Q: What does PBEsol give for Ni2PtAg3Bi6 (space group R-3) (+0.5% biaxial strain in the (0001) plane)?
A: The atomic volume is 22.7 Å^3/atom.